DFT results

Crystal & System & Theory & Remark & Result \\
\hline
amorphous HfO2 with 6.7 OH per nm² & reaction Hf(NMe2)4 → HfC8H24N4(H)* (in which the surface's O-H bond parts, with what it took from the surface in brackets; Hf(NMe2)4 = tetrakis(dimethylamido)hafnium) at a full inhibitor layer of isopropanol (bound by iPrOH + OH* → C3H7O* + H2O; 5.0 per nm²), 1.19 nm² cell & optB88-vdW//r2SCAN+rVV10 & not checked against measurements; a product has no bond to the surface, and might desorb; one patch of a glass that a learned potential made & energy change of reaction from isolated reactants to adsorbed products 0.27 eV \\
methylated amorphous SiO2 (a model of SiOCH), with 2.8 Si-CH3 and 1.4 OH per nm² & reaction [C7H18NO2Si]* + Ru(tmm)(CO)3 → [C7H18NO2Si]Ru(tmm)(CO)2* + CO (Ru(tmm)(CO)3 = tricarbonyl(trimethylenemethane)ruthenium) at a full inhibitor layer of (3-aminopropyl)triethoxysilane (bound by APTES + H* → SiC7H18NO2* + C2H6O; 0.7 per nm²), 1.45 nm² cell & ωB97M-V//r2SCAN+rVV10 & not checked against measurements; one patch of a glass that a learned potential made; the slab may have a lower form & energy change of reaction from isolated reactants to adsorbed products -0.06 eV; overall energy change of reaction from isolated reactants to isolated products 0.14 eV \\